Computed values

Compound; Symmetry; Method; Result
Cs3U3NpS8; R-3m; r²SCAN+rVV10; "absolute value of the spin moment μ_S at the U site (SOC included) 2.23 μ_B; absolute value of the spin moment μ_S at the Np site (SOC included) 3.44 μ_B; total spin magnetization with SOC 11.52 μB per formula unit"
tetragonal BaSr4Mg; P4/mmm; r2SCAN; "fractional change in magnetic moment per fractional change in volume -0.08; inverse volume compressibility 12.9 GPa"
monoclinic K2NaNpSe4; P2/m; r²SCAN+rVV10; total magnetic moment per atom 0.00 μB per atom
monoclinic YCBr; C2/m; r²SCAN+rVV10; "second-order elastic constant C11 86.9 GPa; second-order elastic constant C12 18.2 GPa; second-order elastic constant C13 16.6 GPa; second-order elastic constant C22 115 GPa; second-order elastic constant C23 14.0 GPa; second-order elastic constant C33 39.5 GPa"
Pt2GaAl3; Pmc21; r2SCAN; "intraband plasma frequency 5.23 eV; v_F,rms 7.22 ×10⁵ m/s; ρ_0 × λ 14.4 ×10⁻¹⁶ Ω m²; minimum unscreened plasma frequency 4.96 eV; plasma frequency along the direction where it is highest 5.63 eV; figure of merit ρλ along the optimal transport axis 13.2 ×10⁻¹⁶ Ω m²"
rhombohedral CaAg3Sn3; R-3; r2SCAN; "Ca-site V_zz -1.63 ×10²¹ V/m²; quadrupole asymmetry parameter for calcium 0.00; modulus of the calcium nuclear quadrupole coupling e²Qq/h 1.61 MHz; Ca NQR frequency ν_NQR (highest line) 0.345 MHz; Ag-site V_zz 5.14 ×10²¹ V/m²; quadrupole asymmetry parameter for silver 0.13"
triclinic C5H9N3S; P-1; r²SCAN+rVV10; "hole effective mass at 7° from the b axis 2.6 m_e; hole effective mass along a direction 4° from [10−1] 25 m_e; hole effective mass at 26° from the a* axis 33 m_e"
trigonal NaAsTeO6; P-31c; r2SCAN; splitting of the top two valence bands 0.00 eV